## amorphous InGaZnO4, metal with a share of the trapped electrons at an O vacancy (charge 0)
HSE06 on r2SCAN geometries results
remark: such values missed their lab check; a learned potential made the glass; some sites may ionize in a larger cell; some sites include a lasting rearrangement of the glass
size of the quadrupole coupling C_Q of ⁶⁷Zn (mean over the 3 sites where it's bonded to 4 O): 12.7 MHz
magnitude of the ⁷¹Ga quadrupole coupling constant C_Q, averaged over 38 sites where the metal is Ga: 19.4 MHz
minimum absolute ⁷¹Ga quadrupolar coupling constant C_Q among 38 sites where that atom is Ga: 7.2 MHz
highest gallium-71 quadrupolar coupling magnitude C_Q across 38 sites where the atom is gallium: 33.2 MHz
1σ variability of the ⁷¹Ga QCC magnitude (C_Q) among 38 Ga sites: 6.8 MHz
size of the quadrupole coupling C_Q of ⁷¹Ga (mean over the 30 sites where it's bonded to 3 O): 19.0 MHz